Compound; Symmetry; Case; Functional; Remark; Result
gas-phase dissociative ionization e⁻ + BH2(SMe) → BH(SMe)⁺ + H + 2 e⁻; -; -; PBE0-D3(BJ)//ωB97X-D3(BJ); not checked against measurements; 0 K thermochemical limit for the reaction 11.50 eV
gaseous BF(OH)⁺; -; singlet, cation of: fluoro(hydroxo)boron; ωB97X-D3(BJ); -; "interatomic distance d(B-F) 1.243 Å; interatomic distance d(B-O) 1.242 Å; F-B-O bond angle 175 °"
intermediate minimum on the potential energy surface for the gas-phase ligand exchange RhCl3 + Al(C2H5)3 → Rh(C2H5)Cl2 + Al(C2H5)2Cl; -; singlet, with both the old and the new bonds; ωB97X-D3(BJ); -; "interatomic distance R(Rh-Cl) for the bond cleaved during the reaction 2.47 Å; Mayer bond order (MBO) of the Rh–Cl bond cleaved during the reaction 0.51; interatomic distance R(Al-C) for the bond cleaved during the reaction 2.25 Å; Mayer bond order (MBO) of the Al–C bond cleaved during the reaction 0.29; r(Rh–C) for the bond made in the reaction 2.06 Å; Rh-C MBO (bond formed on reaction) 0.91"
the gas-phase reaction Mg(acac)2(NMe3) → Mg(acac)2 + NMe3; -; acac: acetylacetonato; ωB97M-V//PBE0-D3(BJ); not checked against measurements; "ΔH_diss(298 K) of the bond 67.5 kJ mol⁻¹; reaction free energy at 298 K and 1 bar 21 kJ mol⁻¹; reaction free energy at 500 K and 1 bar -13 kJ mol⁻¹; reaction free energy at 700 K and 1 bar -46 kJ mol⁻¹"
Ca-substituted m-phase ZrO2 (P21/c) with a Ca cation fraction of 3.12% and a compensating O-vacancy fraction of 1.56%; -; clamped to the polar phase's (001) plane at -3% biaxial strain, in its own lowest orientation, one quasi-random Zr31CaO63 cell; r2SCAN+rVV10; not checked against measurements; energy above the polar Pca2_1 film -17.6 meV per formula unit
wurtzite Al0.75Sc0.25N co-doped with Zn (4.17% of cation sites) and Zr (4.17% of cation sites); -; stress-free, one quasi-random Al32Sc12Zr2Zn2N48 cell, single domain; DFT (r2SCAN); not checked against measurements; "e33 2.27 C/m²; e31 -0.68 C/m²; e15 -0.28 C/m²; e31,f -1.93 C/m²"
a shorted capacitor of polar (Pca21) Hf0.5Zr0.5O2 (001) between W(110) electrodes; -; 8 cation planes thick, ordered alloy, bcc W strained to fit the film, abrupt single-domain model, polarization counted from cubic fluorite, with 1/2 O removed for each outermost cation at its top interface, polarized away from the top interface; LDA on r2SCAN+rVV10 geometries; not checked against measurements; change in conduction band offset at the top electrode relative to the stoichiometric interface -0.01 eV
SiO2(101) surface in the α-cristobalite phase with a silanol number of 4.9 OH/nm² (single silanols); -; "etch step (*CH2)(*O)2SiF + H2O(g) → (*CH2)(*O)SiF(OH) + *OH (H2O breaking the Si-O back bond; CH2 in place of one of the site's O neighbours), 1.63 nm² cell"; HSE06-D3(BJ)//r2SCAN+rVV10; not checked against measurements; "pre-reaction adsorption energy (negative = favorable) -0.62 eV; ΔE_rxn from isolated reactants to product 0.00 eV; ΔE_rxn (separated reactants → product, best site found) -0.08 eV"
amorphous Ga2O3; -; "O atom (bonded to 3 Ga; 2.59 Å from the defect) at an O vacancy (charge 0; the missing O was bonded to 3 Ga; nearest metals Ga at 1.5 Å, Ga at 1.7 Å, Ga at 2.2 Å, Ga at 3.3 Å and Ga at 3.5 Å)"; DFT (r2SCAN); "such values missed their lab check; a learned potential made the glass"; "C_Q (e²qQ/h) of ¹⁷O 5.58 MHz; quadrupolar asymmetry parameter ηQ 0.79"
amorphous InGaO_x (In/Ga = 1/1); -; "O atom (bonded to 2 In and 2 Ga; 2.71 Å from the defect) at an O vacancy holding one H (charge -1; as H on metal; the missing O was bonded to 1 In and 2 Ga; nearest metals Ga at 1.9 Å, Ga at 2.0 Å, In at 2.2 Å, In at 3.1 Å and Ga at 3.2 Å)"; HSE06 on r2SCAN geometries; "such values missed their lab check; a learned potential made the glass; it may ionize in a larger cell; metals trap two of the electrons, and in HSE06 such forms are almost never as stable as charge +1"; C_Q (e²qQ/h) of ¹⁷O -1.69 MHz
amorphous multicomponent oxide with In, Ga and Zn cations in a mole ratio of 1:1:2; -; "O atom (bonded to 1 In, 1 Ga and 2 Zn; 3.54 Å from the defect) at interstitial H (charge -1; as H on metal; nearest metals Zn at 1.7 Å, In at 1.9 Å, Zn at 3.2 Å, Ga at 3.3 Å and Ga at 3.3 Å)"; HSE06 on r2SCAN geometries; "such values missed their lab check; a learned potential made the glass; usually not the lowest form at this charge"; C_Q (e²qQ/h) of ¹⁷O 3.03 MHz
interstitial F at the Si-terminated CoSi2(111)/Si-terminated 3C-SiC(111) coincidence interface; -; one solute atom per 1.10 nm², matched at 9:13 surface cells, rotated by 13.9°, SiC strained by 1.5% and 1.5%; DFT (PBEsol); "the same calculation in r2SCAN missed its lab check; an idealized interface, with no sites tried inside the SiC"; Rice-Wang change in work of separation per solute atom, solute on the CoSi2 fracture surface (negative if embrittling) -1.50 eV
adsorbate-free Ir(111); -; "N atom (bonded to 2 C and Sn; one of 2 alike) of intact adsorbed Sn(NMe2)4, coverage 0.98 per nm²"; r2SCAN on r2SCAN+rVV10 geometries; "partly dissociated, with a bond stretched by over 18%; at best metastable, as a reacted form is lower"; "ground-state Bader charge of N -1.25 e; atoms-in-molecules (AIM) charge on N with the core vacancy present and its charge counted -1.18 e; ΔN_Bader of the adsorbate (core-hole state minus ground state, overestimates charge transfer) 0.69"
the reaction Ru(Me-amd)2(CO)2* → Ru(CH3NC(CH3)NCH2)(Me-amd)(CO)2* + H* on Ru(0001) precovered with 5.0 H per nm²; -; 1.59 nm² cell, Me-amd: N,N'-dimethylacetamidinate; rev-vdW-DF2; the search may have missed a lower arrangement of the layer; "dTS(C-H), breaking bond 1.51 Å; ν_imag of the transition state (magnitude, slab frozen) 982 1/cm; net charge on the adsorbate at the saddle point (Bader partitioning) -0.98 e; zero-point energy correction to the forward activation energy -0.17 eV"
NbNiP2; Pnma, orthorhombic; r2SCAN structure, axes b < a < c; r2SCAN + Boltzmann transport with a constant mean free path; "this method missed its lab check; the bands' parts of the mean Hall coefficient nearly cancel, so unequal scattering could change even its sign"; "ordinary Hall coefficient R0 at 295 K in a weak field parallel to a (negative for electron-like carriers) 8.13 ×10⁻¹⁰ m³/C; low-field Hall coefficient R0 for H ∥ b at T = 295 K 2.05 ×10⁻¹⁰ m³/C; ordinary weak-field Hall coefficient at 295 K with the field along the c axis (negative for electron-like carriers) 0.600 ×10⁻¹⁰ m³/C; direction-averaged ordinary low-field Hall coefficient RH at 295 K (negative for electrons) 3.59 ×10⁻¹⁰ m³/C"
reduced-density amorphous InGaZnO4 (ρ = 5.24 g cm⁻³); -; Zn atom (bonded to 4 O at 1.91 to 2.04 Å), defect-free, quenched sample 1; LAK on r2SCAN geometries; "such values missed their lab check; a learned potential made the glass"; ⁶⁷Zn quadrupole coupling constant (C_Q) 36.5 MHz
gaseous HfF4(NH3); -; name: amminetetrafluorohafnium; B2GP-PLYP-D3(BJ)//ωB97X-D3(BJ); "not checked against measurements; the ion is at best metastable"; VDE of the anion (dissociated into weakly bound fragments) 2.36 eV
gas-phase dissociative ionization e⁻ + GeHMeCl2 → GeHCl2⁺ + CH3 + 2 e⁻; -; -; ωB97M-V//ωB97X-D3(BJ); not checked against measurements; 0 K thermochemical limit for the reaction 11.53 eV
dangling bond on a Ga atom back-bonded to two As and one O, near the interface between Al2O3 and GaAs(001) terminated by Ga; -; 0.5 Å into the GaAs from interface 2, the lower cation-terminated (001) face of GaAs against Al2O3, total charge +1, reaction: Ga-H + H in a bond of the channel → bare Ga + H2; HISS; "one path at one site in one model; the bonds that change differ from those named; not checked against measurements"; "transition-state energy relative to an isolated neutral dangling bond, gas-phase H2 and a hole at the valence-band maximum of GaAs 0.32 eV; final-state energy relative to the isolated neutral dangling bond, gas-phase H2 and a hole at the GaAs VBM -0.94 eV"
indium; I4/mmm, tetragonal; body-centred tetragonal structure, in tension along [001], other stresses relaxed; DFT (r2SCAN); in r2SCAN the structure is unstable, or nearly so, even before it's strained; "separation of the neighboring indium atoms pulled apart most under tensile loading to 12.5% strain 3.584 Å; separation of the neighboring indium atoms pulled apart most under tensile loading to 15% strain 3.626 Å; separation of the neighboring indium atoms pulled apart most under tensile loading to 17.5% strain 3.671 Å; separation of the neighboring indium atoms pulled apart most under tensile loading to 20% strain 3.716 Å; separation of the neighboring indium atoms pulled apart most under tensile loading to 22.5% strain 3.764 Å; separation of the neighboring indium atoms pulled apart most under tensile loading to 25% strain 3.813 Å"
InAl7N8; Cm; P on N's site, an ordered alloy, on the 2a site with 4 Al neighbours at a mean 1.94 Å; r2SCAN with HSE06 band edges; the host's gap may be too narrow; "(0/1+) defect level above the top of the valence band 0.99 eV; (0/1+) defect level below the bottom of the conduction band 3.54 eV"
aqueous cleavage of the Si-O bond of Si(CH3)3-OSi(OH)3 (a cluster model of a silylated oxide or low-k film) by acid hydrolysis with H3O⁺; -; 3 further explicit waters, etchant at 1 mol/L, direct path with no adduct; r2SCAN-D4/SMD//B3LYP-D4; "this method missed its lab check; probably too high, as the hydronium must stay beside the bond"; "Gibbs free energy barrier at 25 °C (largest rise from the reactants or any preceding minimum) 97.8 kJ mol⁻¹; log10(k_Eyring/s⁻¹) per bond at 25 °C with 1 mol/L etchant -4.3"
Nb3Si; I-4, tetragonal; r2SCAN structure; LAK; -; "ballistic conductance per unit area across the (001) plane 0.161 ×10¹⁵ S/m²; ballistic conductance per unit area across the (100) plane 0.232 ×10¹⁵ S/m²; ballistic conductance per unit area across the (110) plane 0.229 ×10¹⁵ S/m²; ballistic conductance per unit area across the (101) plane 0.181 ×10¹⁵ S/m²; ballistic conductance per unit area across the (111) plane 0.190 ×10¹⁵ S/m²"
amorphous multicomponent oxide with In, Ga and Zn cations in a mole ratio of 2:1:1; -; "O atom (bonded to 2 In and 1 Ga; 2.98 Å from the defect) at an O vacancy holding one H (charge -1; as H on metal; the missing O was bonded to 3 In and 1 Zn; nearest metals Zn at 1.8 Å, In at 2.2 Å, In at 2.7 Å, In at 2.8 Å and In at 3.4 Å)"; HSE06 on r2SCAN geometries; "such values missed their lab check; a learned potential made the glass; it may ionize in a larger cell; metals trap two of the electrons, and in HSE06 such forms are almost never as stable as charge +1"; C_Q (e²qQ/h) of ¹⁷O 5.11 MHz